First-principles data

Sr₃As₂O₈ [R3̄m, rhombohedral]
functional: mBJ
hole mass (harmonic mean over directions): 2.954 m_e